Calculated properties

| formula | symmetry | method | remark | result |
|---|---|---|---|---|
| InRu₂W | P4/mmm, tetragonal | PBEsol | - | resistivity times mean free path, ρλ (mean over directions) 7.217 10⁻¹⁶ Ω m²; resistivity times mean free path, ρλ (in the basal plane) 7.155 10⁻¹⁶ Ω m²; resistivity times mean free path, ρλ (along c) 7.342 10⁻¹⁶ Ω m²; Poisson's ratio (Hill average) 0.326; longitudinal speed of sound in a polycrystal 4.960 km/s; transverse speed of sound in a polycrystal 2.523 km/s |
| NiMo₂ | I4/mcm, tetragonal | HSE06 | - | lowest optical phonon at the zone centre (negative if imaginary) 134.0 cm⁻¹ |
| AcCsF₄ | P4/mmm, tetragonal | PBEsol+SOC | doubtful | hole mass (harmonic mean over directions) 3.653 m_e |
| Sc₂EuO₄I | P4/mmm, tetragonal | PBEsol | without LO-TO splitting | top optical phonon 546 cm-1 |
| Al₆NbMo | C2/m, monoclinic | PBEsol+SOC | - | density of states within about 0.2 eV of the Fermi level 0.283 states/eV per atom; largest spin moment on one atom 0.399 μB; largest orbital moment on one atom, in size 0.000 μB |
| Ga2SSe2 | Imm2 | HSE06 | - | calculated band gap 2.43 eV |
| Tl₂O₂ClBr | Pmm2, orthorhombic | r2SCAN+D3(BJ) | - | lattice constant a 3.736 Å; lattice constant b 4.188 Å; lattice constant c 8.479 Å; density 6.962 g/cm³; mean distance to the nearest neighbour 2.368 Å; mean distance from Br to its 2 nearest neighbours 2.728 Å |
| AlGa₂CuLa | I4̄m2, tetragonal | LDA | - | density of states within about 0.2 eV of the Fermi level 0.262 states/eV per atom |
| CdSr₂AsSb | Cmc2₁, orthorhombic | r²SCAN | - | mean electron mass 0.13 m_e |
| GaKMg₂S₄ | I4̄2m, tetragonal | r2SCAN+rVV10+SOC | - | volume 22.7 Å³/atom |
| Hf₄AsPTe₄ | C2/m, monoclinic | PET-OMAD-S (machine-learned potential) | doubtful: it includes the strain energy of another functional's geometry | energy of mixing from Hf2PTe2 and Hf2AsTe2 in the R-3m structure -0.834 meV/atom |
| SnGe₇As₈Se₈ | P2, monoclinic | rVV10 | - | energy of formation -0.15 eV/atom |